## gaseous GeMe(vinyl)⁺, doublet, cation of: methyl(vinyl)germanium
ωB97X-D3(BJ) results
distance from the Ge centre to the nearest ligand C atom: 1.894 Å
max. central atom-ligand distance d(Ge-C): 1.934 Å
C–Ge–C valence angle: 121 deg

## gaseous GeCpMe3
PBE0-D3(BJ) results
shortest centre–ligand Ge–C bond length: 1.951 Å
longest Ge-C bond length, centre to ligand: 3.609 Å
intrinsic atomic orbital partial charge on the central germanium: 1.04 e
net Bader charge on the Ge center: 1.60 e

## gaseous GeMe3(StBu)⁻, doublet, anion of: (tert-butanethiolato)trimethylgermane
ωB97X-D3(BJ) results
remark: the ion is at best metastable
distance from the Ge centre to the nearest ligand C atom: 1.990 Å
max. central atom-ligand distance d(Ge-C): 2.055 Å
d(Ge–S): 2.649 Å
smallest carbon–germanium–carbon angle: 99 deg
max. bond angle C-Ge-C: 103 deg
smallest C–Ge–S valence angle: 89 deg

## gaseous GeMe3Br⁻, doublet, in loosely held pieces, anion of: bromotrimethylgermane
ωB97X-D3(BJ) results
remark: the ion is at best metastable
shortest Ge–C interatomic distance: 1.959 Å
d(Ge–Br): 4.007 Å

## gaseous GeMe3(NHiPr)
PBE0-D3(BJ) results
shortest centre–ligand Ge–C bond length: 1.947 Å
longest Ge-C bond length, centre to ligand: 1.957 Å
Ge-N internuclear separation (center-ligand): 1.841 Å
intrinsic atomic orbital partial charge on the central germanium: 1.12 e
net Bader charge on the Ge center: 1.77 e

## gaseous Ge(C5Me5)2
PBE0-D3(BJ) results
shortest centre–ligand Ge–C bond length: 2.410 Å
longest Ge-C bond length, centre to ligand: 2.637 Å
intrinsic atomic orbital partial charge on the central germanium: 0.53 e
net Bader charge on the Ge center: 0.83 e

## gaseous GeMe3(acac), name: (acetylacetonato)trimethylgermane
ωB97X-D3(BJ) results
distance from the Ge centre to the nearest ligand C atom: 1.936 Å
max. central atom-ligand distance d(Ge-C): 1.952 Å
distance from the Ge centre to the nearest ligand O atom: 1.847 Å
max. central atom-ligand distance d(Ge-O): 2.733 Å
smallest carbon–germanium–carbon angle: 109 deg
max. bond angle C-Ge-C: 119 deg

## gaseous GeMe3(NHEt)
PBE0-D3(BJ) results
shortest centre–ligand Ge–C bond length: 1.944 Å
longest Ge-C bond length, centre to ligand: 1.955 Å
Ge-N internuclear separation (center-ligand): 1.846 Å
intrinsic atomic orbital partial charge on the central germanium: 1.12 e
net Bader charge on the Ge center: 1.76 e

## gaseous GeMe3(NH2)
PBE0-D3(BJ) results
shortest centre–ligand Ge–C bond length: 1.944 Å
longest Ge-C bond length, centre to ligand: 1.955 Å
Ge-N internuclear separation (center-ligand): 1.850 Å
intrinsic atomic orbital partial charge on the central germanium: 1.14 e
net Bader charge on the Ge center: 1.76 e

## gaseous GeMe3(NCO)⁺, doublet, cation of: (isocyanato)trimethylgermane
ωB97X-D3(BJ) results
distance from the Ge centre to the nearest ligand C atom: 1.918 Å
max. central atom-ligand distance d(Ge-C): 2.274 Å
d(Ge–N): 1.783 Å
smallest carbon–germanium–carbon angle: 100 deg
max. bond angle C-Ge-C: 126 deg
smallest C–Ge–N valence angle: 96 deg

## gaseous GeMe3(NC4H8), NC4H8: pyrrolidino
PBE0-D3(BJ) results
shortest centre–ligand Ge–C bond length: 1.944 Å
longest Ge-C bond length, centre to ligand: 1.956 Å
Ge-N internuclear separation (center-ligand): 1.848 Å
intrinsic atomic orbital partial charge on the central germanium: 1.11 e
net Bader charge on the Ge center: 1.75 e

## gaseous Ge(allyl)Cl3, name: (allyl)trichlorogermane
ωB97X-D3(BJ) results
distance from the Ge centre to the nearest ligand C atom: 1.937 Å
max. central atom-ligand distance d(Ge-C): 3.724 Å
Ge–Cl interatomic distance (central atom to ligand): 2.129 Å
Cl–Ge–Cl valence angle: 108 deg
smallest Cl-Ge-allyl angle: 93 degrees
largest Cl-Ge-allyl angle: 137 degrees

## gaseous GeMe3(Me-amd), name: (N,N'-dimethylacetamidinato)trimethylgermane
ωB97X-D3(BJ) results
distance from the Ge centre to the nearest ligand C atom: 1.945 Å
max. central atom-ligand distance d(Ge-C): 1.960 Å
distance from the Ge centre to the nearest ligand N atom: 1.884 Å
max. central atom-ligand distance d(Ge-N): 2.795 Å
smallest carbon–germanium–carbon angle: 108 deg
max. bond angle C-Ge-C: 114 deg

## gaseous GeMe2(vinyl), name: dimethyl(vinyl)germanium
ωB97X-D3(BJ) results
distance from the Ge centre to the nearest ligand C atom: 1.936 Å
max. central atom-ligand distance d(Ge-C): 1.960 Å
smallest carbon–germanium–carbon angle: 110 deg
max. bond angle C-Ge-C: 111 deg